{"compound": "6-layer stack of BN in Ab Bc Ab Bc Ab Bc stacking", "system": "registry given bottom first, anions in caps", "method": "rev-vdW-DF2", "remark": "not checked against measurements", "absolute VBM position (referenced to the vacuum above) [eV]": -5.904, "conduction band edge with respect to the vacuum level above the slab [eV]": -1.615}